Compound	System	Theory	Result
gaseous Fe(CO)4(NH3)⁺	doublet, cation of: amminetetracarbonyliron	ωB97X-D3(BJ)	Hirshfeld charge on Fe 0.07 e; least positive net Hirshfeld charge on one coordinated CO 0.13 e; most positive Hirshfeld charge on a single CO ligand 0.16 e; ammine ligand charge (Hirshfeld) 0.35 e; Hirshfeld atomic spin population of iron 0.91; lowest CO ligand spin population (Hirshfeld) 0.01
gaseous FeCpCl(CO)2⁻	doublet, anion of: dicarbonylchloro(cyclopentadienyl)iron	ωB97X-D3(BJ)	Hirshfeld charge on Fe 0.02 e; cyclopentadienyl Hirshfeld charge q(Cp) -0.24 e; Hirshfeld charge on Cl -0.56 e; sum of the C and O Hirshfeld charges in each carbonyl ligand -0.11 e; Hirshfeld atomic spin population of iron 1.01; integrated spin density on the cyclopentadienyl moiety (Hirshfeld partitioning) 0.05